Simulation summary

Calculations on C7H9AuN4S2 [P-1] with r2SCAN+rVV10 shifted to the HSE06 gap yield an onset of direct absorption at 1 per μm of 3.85 eV, a theoretical onset above band gap of 0.33 eV, an onset of direct absorption at 10 per μm of 3.99 eV, a direct absorption at 589 nm of 0.00 per μm and an efficiency of an ideal solar cell 0.5 μm thick by direct absorption of 0.2 %.
Calculations on Ag2HfS3 [C2/m] with r2SCAN+SOC yield a valence spin splitting of 0.00 meV, a valence spin splitting coefficient α of 0.00 eV Å, a conduction spin splitting of 0.00 meV and a conduction spin splitting coefficient α of 0.00 eV Å.